{"compound": "Cu₄RuAl₅", "space_group": "P4/mmm", "method": "DFT (PBEsol)", "density [g/cm³]": 6.270, "mean distance to the nearest neighbour [Å]": 2.548, "lattice constant a [Å]": 3.023, "lattice constant c [Å]": 14.21, "mean distance from the Ru site to its 8 nearest neighbours [Å]": 2.541}